Computed values

Crystal & Symmetry & Theory & Bulk modulus B [GPa] \\
\hline
Al$_{4}$W$_{24}$BaGe$_{2}$B$_{24}$ & P$\bar{4}$2m & r²SCAN & 193 \\
NbSnCrO$_{6}$ & P4$_{2}$nm & r²SCAN & 221 \\
Ga$_{16}$Co$_{15}$U & Fm$\bar{3}$m & r²SCAN & 168 \\
TaMo35N19 & Cm & r²SCAN & 321 \\
Al$_{2}$Mg$_{13}$O$_{16}$ & C2/m & r²SCAN & 167 \\
Bi$_{7}$Y$_{8}$Te$_{9}$ & P$\bar{4}$m2 & r2SCAN+rVV10 & 63 \\
Pt$_{7}$NbB & P4/mcc & r2SCAN+rVV10 & 249 \\
P$_{15}$S$_{2}$ & P2$_{1}$/c & r2SCAN+rVV10 & 29 \\
MnZnTeO$_{6}$ & P321 & r2SCAN+U & 180 \\
AlBaLiTe$_{3}$ & Cmcm & r²SCAN & 26 \\
ScBi$_{2}$YO$_{8}$ & C2/c & r2SCAN+rVV10 & 140 \\
Zr$_{2}$Y & P6/mmm & r²SCAN & 73 \\